Computed values

* Sr₂Ru₂NiIrAs₄ (C222), ε_biax = -3.6% in the (010) plane: DFT-LDA electronic density of states near the Fermi level (within about 0.2 eV) 0.477 states/eV per atom, strain energy per atom 24.90 meV atom⁻¹, half-trace of the in-plane stress tensor (compression negative) -6.224 GPa